Simulation summary

HCl* on Cl-precovered Mo(110), 8.0 Cl nm⁻², 1.12 nm² cell | r2SCAN+rVV10//rev-vdW-DF2 (remark: the same calculation in rev-vdW-DF2 missed its lab check on clean surfaces; an adsorbed state may be short-lived; it binds differently on the clean surface) | change in adsorption energy from the clean surface (positive if weaker) 0.22 eV